Compound	Space group	Functional	Result
NaAc2TaO6	P21/c	r2SCAN	CBM effective mass 2.50 m_0
CaCoSn3	I4mm	r2SCAN	cell volume per atom 23 Å³/atom
LaNi9Si2	I41/amd	r2SCAN	cell volume per atom 12 Å³/atom
Ca4PdPt	C2/c	r2SCAN	unscreened plasma frequency 2.00 eV; square root of the mean-square Fermi velocity 2.99 ×10⁵ m/s; ρ_0 × λ 41.6 ×10⁻¹⁶ Ω m²; minimum plasma energy ħω_p 1.82 eV; ω_p,max 2.28 eV; ρλ along the most favorable axis 33.3 ×10⁻¹⁶ Ω m²
CaCuGa6	P4/mmm	r2SCAN	imaginary part of the interband dielectric function at 3 eV 21; imaginary part of the interband dielectric function at 5 eV 5.6
Co3Ni12Al	P4/mmm	r2SCAN	aluminum site moment -0.04 μ_B
CrCu3Au12	P4/mmm	r2SCAN	calculated band gap 0.0 eV
Na2TlTiBr6	P1	r²SCAN+U+rVV10 shifted to the HSE06 gap	calculated offset of the absorption onset above the band gap 0.19 eV; direct absorption onset at α = 10 μm⁻¹ 3.87 eV; direct optical absorption coefficient α at λ = 589 nm 0.00 per μm; ideal PCE at 0.5 μm absorber thickness (direct transitions only) 6.3 %
RbSrVCl6	P312	r²SCAN+U+rVV10	total magnetic moment per atom 0.2 μB/atom
Gd2IrAl4Ge2	I4/mmm	r2SCAN	absolute value of the nuclear quadrupole coupling constant of aluminum 15.8 MHz; highest ν_NQR(Al) 4.24 MHz
Mg5Sb4	Cmce	HSE06	calculated E_gap with SO coupling 0.00 eV
Li3Mn2(HP2O7)(P2O7)	P1	r²SCAN+U	m* of holes at 7° from the normal to (100) 42 m_0